a-SiO2 with a surface OH coverage of 4.1 per nm², reaction OH* + BuPO3H2 → O2P(OH)Bu* + H2O (BuPO3H2 = butylphosphonic acid), 1.45 nm² periodic slab, gas held at 10 Pa
functional: transition-state theory on HSE06-D3(BJ)//r²SCAN+rVV10
remark: not checked against measurements; one patch of a glass that a learned potential made; the slab has a lower form
Arrhenius activation energy of desorption of the gaseous product (250 °C): 0.28 eV
log10 of the rate constant of desorption of the gaseous product in s⁻¹ (250 °C): 12.9

hydroxylated monoclinic ZrO2(-111), with 4.5 bridging OH per nm², reaction O-H* + MoCl5 → O-MoCl4* + HCl, 1.33 nm² cell, gas at 10 Pa
functional: transition-state theory on optB88-vdW//r²SCAN+rVV10
remark: not checked against measurements; with estimated vibrations
Arrhenius activation energy of desorption of the gaseous product (250 °C): 0.50 eV
log10 of the rate constant of desorption of the gaseous product in s⁻¹ (250 °C): 10.9

a-Al2O3 with a surface OH coverage of 7.2 per nm², reaction [C5H7O2]* + Mo(C6H6)2 → [C5H7O2]Mo(C6H6)* + C6H6 at a full inhibitor layer of acetylacetone (enol) (bound by Hacac + OH* → C5H7O2* + H2O; 3.6 per nm²), less one molecule per cell,, 1.11 nm² periodic slab, gas held at 10 Pa
functional: transition-state theory on HSE06-D3(BJ)//r²SCAN+rVV10
remark: not checked against measurements; one patch of a glass that a learned potential made; the slab has a lower form; with estimated vibrations
Arrhenius activation energy of desorption of the gaseous product (250 °C): 0.36 eV
log10 of the rate constant of desorption of the gaseous product in s⁻¹ (250 °C): 12.0

a-InGaZnO4 with a surface OH coverage of 6.9 per nm², reaction O-H* + HfCl4 → O-HfCl3* + HCl, 1.16 nm² periodic slab, gas held at 10 Pa
functional: transition-state theory on r²SCAN+rVV10
remark: not checked against measurements; one patch of a glass that a learned potential made; the slab has a lower form
Arrhenius activation energy of desorption of the gaseous product (250 °C): 0.42 eV
log10 of the prefactor of desorption of the gaseous product in s⁻¹ (250 °C): 15.2
log10 of the rate constant of desorption of the gaseous product in s⁻¹ (250 °C): 11.1

amorphous TiO2 with 4.1 OH per nm², reaction O-H* + MoOCl4 → O-MoOCl3* + HCl, 1.46 nm² cell, gas at 10 Pa
functional: transition-state theory on optB88-vdW//r²SCAN+rVV10
remark: not checked against measurements; one patch of a glass that a learned potential made; with estimated vibrations
Arrhenius activation energy of desorption of the gaseous product (250 °C): 0.42 eV
log10 of the rate constant of desorption of the gaseous product in s⁻¹ (250 °C): 11.9

amorphous HfO2 with 6.7 OH per nm², reaction C4H10O3P* + H* → BuPO3H2 at a full inhibitor layer of butylphosphonic acid (bound by BuPO3H2 + OH* → PC4H10O3* + H2O; 3.3 per nm²), 1.19 nm² cell
functional: transition-state theory on rev-vdW-DF2//r²SCAN+rVV10
remark: r2SCAN+rVV10 missed its lab check on layers' densities and losses; one patch of a glass that a learned potential made; other bonds change too; with estimated vibrations
Arrhenius activation energy of desorption of the gaseous product (250 °C): 2.76 eV
log10 of the rate constant of desorption of the gaseous product in s⁻¹ (250 °C): -5.6

native oxide of Co metal (wurtzite CoO(0001) model, 5.7 bridging OH groups per nm²), reaction OH* + BuPO3H2 → O2P(OH)Bu* + H2O (BuPO3H2 = butylphosphonic acid), 1.40 nm² periodic slab, gas held at 10 Pa
functional: transition-state theory on optB88-vdW//r²SCAN+rVV10
remark: not checked against measurements; an upper limit; this method nearly closes the oxide's gap; with estimated vibrations
Arrhenius activation energy of desorption of the gaseous product (250 °C): 1.14 eV
log10 of the rate constant of desorption of the gaseous product in s⁻¹ (250 °C): 5.0

bare Mo(110), reaction C2H5S* + H2 → EtSH + H* at a full inhibitor layer of ethanethiol (bound by EtSH → C2H5S* + ½ H2; 5.9 per nm²), 1.54 nm² cell, gas at 10 Pa
functional: transition-state theory on optB88-vdW//r²SCAN+rVV10
remark: r2SCAN+rVV10 missed its lab check on layers' densities and losses; with estimated vibrations
Arrhenius activation energy of desorption of the gaseous product (250 °C): 0.70 eV
log10 of the rate constant of desorption of the gaseous product in s⁻¹ (250 °C): 11.3